Compound	Symmetry	System	Method	Near-Fermi-level density of states (DOS, window half-width ≈ 0.4 eV) [states/eV per atom]
NiRu3Cu8	P-3m1, No. 164	on the lattice of Co3NiCu8	hybrid DFT (HSE06)	0.386